When LiAg2SO4F in P-42m is calculated with HSE03+SOC (remark: doubtful: the cell and its end members may not have kept one structure), the energy of mixing from Ag3SO4F and Li3SO4F in the P-43m structure is 26.84 meV/atom.